1. clean ruthenium (0001) versus OH-terminated amorphous SiO$_{2}$ (4.1 OH/nm²), initial uptake of tricarbonyl(trimethylenemethane)ruthenium after the inhibitor 1,2,4-triazole (100 Pa; a full layer wherever it stays), precursor at 10 Pa: transition-state theory on r²SCAN+rVV10 (no better than guessing on published processes) (remark: this method missed its lab check on sticking probabilities; first steps on ideal surfaces, not a film's selectivity; one patch of a glass that a learned potential made; the reference surface relaxed to a lower form; the slab has a lower form; this approach missed its lab check on selectivity; uptake on Ru(0001) may be too high) log10 of the uptake selectivity for Ru(0001) over SiO$_{2}$ (ratio of rates) at 150 °C 1.5